First-principles data

Formula  Case  Functional  Remark  Wave number (harmonic) [cm^-1]  Morse-corrected vibrational frequency [cm^-1]  Harmonic frequency ω of the deuterated analog (D for H) [cm^-1]
β-Si3N4(0001) with 6.0 NH2 and 6.0 NH per nm²  band of the symmetric C-H stretch of CH2 bonded to two C (one mode per cell) at the reacting site after the step N-H* + Ru(EtCp)(dmpd) → N-Ru(EtCp)* + Hdmpd (dmpd = 2,4-dimethylpentadienyl), 1.5 nm² cell  r2SCAN+rVV10  such values missed their lab check in r2SCAN+rVV10; the product may have lower forms  2978  2847  2170